## Cs3RbMn2Cl9 (space group P-3m1)
r2SCAN+U+rVV10 results
plasma energy ħω_p: 0.64 eV
root mean square (RMS) electron velocity on the Fermi surface: 1.60 ×10⁵ m/s
ρ0 × λ: 215 ×10⁻¹⁶ Ω m²
min. plasma freq.: 0.32 eV
max. plasma freq.: 0.75 eV
ρλ along the most favorable axis: 166 ×10⁻¹⁶ Ω m²